rutile SnO2 in P42/mnm, F on O's site next to a vacancy of Sn, charge -2, spin 1/2, about C1 symmetry, nucleus: Sn with 6 O at 2.03 to 2.07 Å, 3.95 Å from the atom with the most spin / HSE06 (remark: the isotropic part lacks core polarization) / principal ¹¹⁹Sn hyperfine coupling constant of smallest magnitude 20.8 MHz / principal ¹¹⁹Sn hyperfine coupling constant of intermediate magnitude 21.6 MHz / tin-119 hyperfine tensor eigenvalue with the largest absolute value 21.7 MHz